Simulation summary

gallium–tin neutral-atom pair in isolation, lowest electronic state found, spin-unrestricted by scalar-relativistic r²SCAN -> net number of unpaired spins (2.4 Å apart) 3
lithium–barium neutral-atom pair in isolation, lowest electronic state found, spin-unrestricted by scalar-relativistic r²SCAN -> net number of unpaired spins (0.35 Å apart) 3, net number of unpaired spins (0.4 Å apart) 3, net number of unpaired spins (0.45 Å apart) 1, net number of unpaired spins (0.5 Å apart) 3, net number of unpaired spins (0.6 Å apart) 3, net number of unpaired spins (0.7 Å apart) 3
an isolated pair of neutral Mn and Kr atoms, lowest electronic state found, spin-unrestricted by scalar-relativistic MP2 (remark: less sure, as one determinant describes the pair poorly; unlike r2SCAN's) -> net number of unpaired spins (1.5 Å apart) 5
helium–chromium neutral-atom pair in isolation, lowest electronic state found, spin-unrestricted by scalar-relativistic r²SCAN -> net number of unpaired spins (0.6 Å apart) 0.00, net number of unpaired spins (0.7 Å apart) 4, net number of unpaired spins (0.8 Å apart) 4, net number of unpaired spins (0.9 Å apart) 4, net number of unpaired spins (1 Å apart) 4, net number of unpaired spins (1.1 Å apart) 4
zinc–selenium neutral-atom pair in isolation, lowest electronic state found, spin-unrestricted by scalar-relativistic ωB97M-V (remark: unlike r2SCAN's) -> net number of unpaired spins (0.5 Å apart) 0.00
magnesium–gallium neutral-atom pair in isolation, lowest electronic state found, spin-unrestricted by scalar-relativistic r²SCAN -> net number of unpaired spins (0.5 Å apart) 1, net number of unpaired spins (0.6 Å apart) 1, net number of unpaired spins (0.8 Å apart) 3, net number of unpaired spins (0.9 Å apart) 3, net number of unpaired spins (1 Å apart) 3, net number of unpaired spins (1.1 Å apart) 3
rubidium–lead neutral-atom pair in isolation, lowest electronic state found, spin-unrestricted by scalar-relativistic LDA (remark: unlike r2SCAN's) -> net number of unpaired spins (0.6 Å apart) 3
technetium–cesium neutral-atom pair in isolation, lowest electronic state found, spin-unrestricted by scalar-relativistic CCSD(T) (remark: unlike r2SCAN's) -> net number of unpaired spins (0.5 Å apart) 2, net number of unpaired spins (0.6 Å apart) 0.00, net number of unpaired spins (1.8 Å apart) 2, net number of unpaired spins (2 Å apart) 2